{"formula": "atomic C adsorbed on Ru(0001) precovered with 3.9 C per nm²", "case": "1.02 nm² cell", "xc": "rev-vdW-DF2", "remark": "the layer rearranges into a higher form than its reference, and a lower one may exist; the search may have missed a lower arrangement of the layer", "d_min(C–Ru), adsorbate C to surface Ru [angstrom]": 1.88}
{"formula": "CHCCHCHCHC adsorbed on Al/Ru-terminated RuAl(110)", "xc": "rev-vdW-DF2", "d_min(C–Ru), adsorbate C to surface Ru [angstrom]": 1.95, "d_min(C–Al), adsorbate C to surface Al [angstrom]": 2.10, "maximum C–C bond distance in the adsorbate [angstrom]": 1.44}